{"compound": "BaZn2O3", "space_group": "Immm", "method": "GAM", "G_Hill [GPa]": 44.75, "Hill Young's modulus EH [GPa]": 117.0, "νH": 0.307}
{"compound": "tetragonal Mg4Cd4S4Te3Se", "space_group": "No. 139", "method": "HSE06 hybrid DFT", "electronic DOS in a window of about ±0.4 eV centered on the Fermi energy [states/eV per atom]": 0.074}